1. IrPtSn<sub>4</sub> in P4/mmm: BLYP density of states within about 0.2 eV of the Fermi level 0.257 states/eV per atom
2. SrCu, (11-20) film, about 8 Å thick, with Ag for the outermost Cu: optB88-vdW density of states within about 0.2 eV of the Fermi level 0.569 states/eV per atom
3. Hf<sub>2</sub>S<sub>3</sub>(11-20) in R-3, film 9.1 angstroms in thickness: PBEsol density of states within about 0.2 eV of the Fermi level 0.331 states/eV per atom
4. RhSn<sub>4</sub> in Ccce: r²SCAN+SOC density of states within about 0.2 eV of the Fermi level 0.338 states/eV per atom
5. Ag<sub>2</sub>AuIn(100) in I-4m2, film 4.2 angstroms in thickness: WC (remark: doubtful) density of states within about 0.2 eV of the Fermi level 0.285 states/eV per atom
6. CuPt<sub>4</sub>(10-11) in R-3m, film 9.4 angstroms in thickness: r²SCAN density of states within about 0.2 eV of the Fermi level 1.315 states/eV per atom
7. AlIn<sub>2</sub>Ir<sub>2</sub>NiTi<sub>3</sub>, (010) thin film, ~13 Å thick, indexed on the ordered crystal's axes, outermost In replaced by Mg: GAM (remark: doubtful: the average over energy may be far from the value at the Fermi level itself, and can even change the other way) density of states within about 0.2 eV of the Fermi level 0.940 states/eV per atom
8. AuBa<sub>2</sub>Cu in R3m: mBEEF density of states within about 0.2 eV of the Fermi level 0.649 states/eV per atom, mean Fermi velocity 3.571 10⁵ m/s
9. Ru<sub>3</sub>TaTi<sub>2</sub>(100) in Cmmm, film 8.7 angstroms in thickness: r²SCAN density of states within about 0.2 eV of the Fermi level 0.676 states/eV per atom
10. IrTaTi<sub>2</sub> in P4/mmm: LDA density of states within about 0.2 eV of the Fermi level 0.923 states/eV per atom, mean Fermi velocity 3.515 10⁵ m/s
11. Fe<sub>2</sub>NiPd in I4/mmm: HSEsol density of states within about 0.2 eV of the Fermi level 0.374 states/eV per atom, spin polarisation near the Fermi level -46.44 %, largest spin moment on one atom 3.280 μB
12. Fe in P6/mmm: PBEsol density of states within about 0.2 eV of the Fermi level 1.755 states/eV per atom, mean Fermi velocity 2.345 10⁵ m/s, largest spin moment on one atom 0.001 μB; vs expt.: Fe (γ, Fm-3m): ordered moment 0.7 μB (for Fe, neutron diffraction)